Calculated properties

crystal & symmetry & system & functional & remark & energy relative to the Cm ordering with 44% unlike pairs [meV/atom] \\
\hline
gallium aluminum nitride (Ga₂AlN₃) & Cm & Cm ordering, 39% unlike pairs & r2SCAN+rVV10 & doubtful: it includes the strain energy of another functional's geometry & -0.575 \\
HfZr₂S₂Te₃Se & Cm & Cm ordering, 38% unlike pairs & PET-MAD-S 1.6 (machine-learned potential) & doubtful: it includes the strain energy of another functional's geometry & -4.811 \\